| formula | space group | functional | remark | E_form [eV/atom] |
|---|---|---|---|---|
| Ti2CO | I41/amd | DFT (PBEsol) | - | -1.87 |
| Zr2PtSi2 | P4/mbm | r2SCAN+SOC | - | -1.08 |
| ordered Ba0.75Ca0.25Te | P2/c | rev-vdW-DF2 | doubtful: it includes the strain energy of another functional's geometry | -1.77 |
| zirconium dodecaboride | Fm-3m | optB88-vdW | doubtful: it includes the strain energy of another functional's geometry | -0.24 |
| Sc2RuPd | P4/mmm | OFR2 | doubtful: it includes the strain energy of another functional's geometry | -0.80 |
| Cs2SnCl4I2 | I4/mmm | SCAN+rVV10 | doubtful: it includes the strain energy of another functional's geometry | -1.62 |
| HfCo2Ga5 | I4/mmm | MACE-MPA-0 (machine-learned potential) | - | -0.34 |
| Ag5Al4 | I4/mmm | PET-OMat-S (machine-learned potential) | - | -0.05 |
| Fe3Co4 | I4/mmm | AM05 | doubtful: it includes the strain energy of another functional's geometry | 0.00 |
| Hf3ZrZn2In5 | Pm | rVV10 | doubtful: it includes the strain energy of another functional's geometry | -0.14 |
| ScZrSe | P4/nmm | DFT (PBEsol) | - | -1.06 |
| ScAg4 | I4/m | DFT (PBEsol) | - | -0.24 |
| PdCu2Ag6 | Immm | DFT (PBEsol) | - | 0.03 |
| Ag4Sn | I4/m | MS-PBEl | doubtful: it includes the strain energy of another functional's geometry | -0.04 |
| Sn4Se3SC4N4F4 | Pm | rev-vdW-DF2 | - | -0.58 |
| K4AuCuAsP | Cm | SCAN | doubtful: it includes the strain energy of another functional's geometry | -0.55 |
| MgIn2Ga | I-4m2 | DFT (PBEsol) | - | -0.05 |
| LaPdAuAg | R3m | TM | doubtful: it includes the strain energy of another functional's geometry | -0.46 |
| ordered RbTe0.5Se0.5S2 | P1 | optB88-vdW | - | -0.66 |
| BaAgSbSe3 | P21/m | DFT (PBEsol) | - | -0.83 |
| TaVMo | Imma | r2SCAN+SOC | - | -0.15 |
| Ba4La4Sb3As | Amm2 | WC | doubtful: it includes the strain energy of another functional's geometry | -0.90 |
| Pt3Ag2 | I4/mmm | hybrid DFT (HSE06) | doubtful: it includes the strain energy of another functional's geometry | -0.02 |
| Sr2Ir2Si | C2/c | vdW-DF-cx | doubtful: it includes the strain energy of another functional's geometry | -0.59 |